Calculated properties

- CH3C(CH2)CH2 adsorbed on Ru(10-11): rev-vdW-DF2 d(C_ads–Ru_surf), shortest 2.12 angstrom, d(H_ads–Ru_surf), shortest 2.00 angstrom, C–H bond length in the adsorbate 1.15 angstrom, longest C-C bond length in the adsorbate 1.50 angstrom